Simulation summary

Calculations on monoclinic ordered Ge0.2Si0.8C [Cm] (+3% strain along [010], no Poisson relaxation) with PBE yield a strain energy E_s of 13.40 meV atom⁻¹ and an applied uniaxial stress (σ > 0 for tension) of 13.02 GPa. With PET-OMat-S (machine-learned potential), we obtain for rhombohedral In6GaPAs6 [R3m] an E_form of -0.22 eV/atom. With SevenNet-0 (machine-learned potential), we obtain for InGa3As2Sb2 [Pm] a V/N of 28.3 Å3/atom. With SevenNet-0 (machine-learned potential), we obtain for rhombohedral hafnium zirconium nitride (Hf2Zr5N7) [R-3m] a compression modulus of 266 GPa. With PBE, we obtain for Si3C [Pmn21] a V/N of 14.9 Å3/atom. Calculations on In3P2As [I-4m2] with PBE0 yield a calculated band gap of 1.37 eV. Calculations on Chevrel-phase Mo6TlSe8 with GFN1-xTB (tight binding) yield a V/N of 23.0 Å3/atom. With MACE-MPA-0 (machine-learned potential), we obtain for cubic nickel silicide (Ni2Si) [Fm-3m] (with the lattice vectors of Pd2Si) a shear modulus (VRH average) of 32.49 GPa, a VRH Young's modulus of 79.86 GPa, an elastic tensor component C11 of 83.32 GPa, an elastic tensor component C12 of 32.01 GPa and an elastic tensor component C44 of 38.05 GPa. In experiments on unstrained Ni2Si (Pnma), the Young's modulus is 160.88 GPa. With LDA, we obtain for tetragonal copper oxide (CuO) [P42/mmc] a compression modulus of 189 GPa. Calculations on ZrMoO5 [Pm] with CHGNet 0.3.0+D3(BJ) (machine-learned potential) yield a lowest ω_opt(Γ) (< 0 if imaginary) of -169.5 cm⁻¹. Calculations on hexagonal lanthanum germanide (La2Ge) [P63/mmc] with PBE yield a V/N of 28.5 Å3/atom. Calculations on Cr2Fe2C [P4/mmm] with MACE-MPA-0 (machine-learned potential) yield a shear modulus (VRH average) of 107.0 GPa, a VRH Young's modulus of 269.8 GPa, an elastic tensor component C11 of 358.0 GPa, an elastic tensor component C12 of 113.3 GPa, an elastic tensor component C13 of 87.33 GPa and an elastic tensor component C33 of 400.3 GPa. Calculations on AuAlPBr [R3m] with PBE+D3(BJ) yield a unit cell dimension a of 3.734 Å, a lattice parameter c of 19.99 Å, a D_calc of 6.907 g/cc and a mean distance to the closest neighbouring atom of 2.551 Å. With PBE+D3(BJ), we obtain for CaNTe3 [R-3] a DOS near E_F (about ±0.2 eV) of 0.256 states/eV per atom. Calculations on monoclinic gallium aluminum antimonide (GaAl2Sb3) [Cc] with PBE yield a V/N of 30.2 Å3/atom. Calculations on D023 TiAl3 [I4/mmm] with EAM (force field) yield an elastic tensor component C44 of 28.03 GPa, a ν_VRH of 0.307, a polycrystalline longitudinal elastic wave velocity v_l of 5.028 km/s, a polycrystalline transverse sound velocity of 2.655 km/s and a θ_D from the mean sound velocity of 343.6 K. Calculations on BaPbO3 [Imma] with PBE+D3(BJ) yield a calculated band gap of 0.21 eV. With HSE06, we obtain for BaAl2TiO6 [P4/mmm] (at 1.5 GPa) a calculated smallest direct gap of 1.798 eV. With PET-MAD-S 1.6 (machine-learned potential), we obtain for hexagonal Na2V3S6Te [P-62m] a compression modulus of 65 GPa. Calculations on W2GeSi3 [Cmmm] with PBEsol yield a DOS near E_F (about ±0.4 eV) of 0.161 states/eV per atom. With MACE-MPA-0 (machine-learned potential), we obtain for ScInGa2O6 [Cm] a shear modulus (VRH average) of 33.52 GPa, a VRH Young's modulus of 92.09 GPa, a ν_VRH of 0.374, a polycrystalline longitudinal elastic wave velocity v_l of 5.615 km/s, a polycrystalline transverse sound velocity of 2.521 km/s and a θ_D from the mean sound velocity of 365.3 K. With PET-MAD-S 1.6 (machine-learned potential), we obtain for tetragonal lead indium vanadium oxide (Pb2InVO6) [P4/mmm] a shear modulus (VRH average) of 45.60 GPa, a VRH Young's modulus of 124.8 GPa, an elastic tensor component C11 of 257.5 GPa, an elastic tensor component C12 of 118.8 GPa, an elastic tensor component C13 of 102.0 GPa and an elastic tensor component C33 of 264.2 GPa. Calculations on trigonal manganese platinum ruthenium antimonide (Mn3PtRu2Sb3) [P3m1] with PBEsol yield a V/N of 18.3 Å3/atom. With PBEsol, we obtain for Au2CuSn [C2/m] (at 0.5 GPa) a D_calc of 13.71 g/cc and a mean distance to the closest neighbouring atom of 2.759 Å.